First-principles data

[G0W0 from r2SCAN] InZnTi2 (P4/mmm), start: r²SCAN: inelastic lifetime τ of 2 eV electrons in the G0W0 approximation = 3.5 fs, G0W0 electron inelastic mean free path at 2 eV = 1.1 nm, τ_h at 2 eV (G₀W₀) = 3.2 fs, G0W0 hole inelastic mean free path at 2 eV = 1.8 nm, G0W0 electron inelastic mean free path at 5 eV = 0.6 nm
[G0W0 from r2SCAN] SrRh4Sb2 (I4/mcm), start: r²SCAN: inelastic lifetime τ of 2 eV electrons in the G0W0 approximation = 5.1 fs, G0W0 electron inelastic mean free path at 2 eV = 2.4 nm, τ_h at 2 eV (G₀W₀) = 2.7 fs, G0W0 hole inelastic mean free path at 2 eV = 0.5 nm, G0W0 electron inelastic mean free path at 5 eV = 0.91 nm
[G0W0 from r2SCAN] Lu5Se4 (R-3m): inelastic lifetime τ of 2 eV electrons in the G0W0 approximation = 5.1 fs, G0W0 electron inelastic mean free path at 2 eV = 1.7 nm, G0W0 electron inelastic mean free path at 5 eV = 0.4 nm, τ_h at 2 eV (G₀W₀) = 2.3 fs, G0W0 hole inelastic mean free path at 2 eV = 0.8 nm
[G0W0 from r2SCAN] Li2Si (R-3m): inelastic lifetime τ of 2 eV electrons in the G0W0 approximation = 5.6 fs, G0W0 electron inelastic mean free path at 2 eV = 2.9 nm, G0W0 electron inelastic mean free path at 5 eV = 1.1 nm, τ_h at 2 eV (G₀W₀) = 5.4 fs, G0W0 hole inelastic mean free path at 2 eV = 2.0 nm